Task: estimate the PBEsol result for a (110) thin film of YbIr (about 12 Å thick).
Answer: lattice constant a 3.325 Å and b lattice parameter 4.703 Å